formula & symmetry & method & remark & formation energy referenced to the Fm-3m phases of HfRu2In and HfRu2Ga [meV/atom] \\
\hline
orthorhombic Hf3Ru6In2Ga & Immm, #71 & optB88-vdW & doubtful: it includes the strain energy of another functional's geometry & 5.853 \\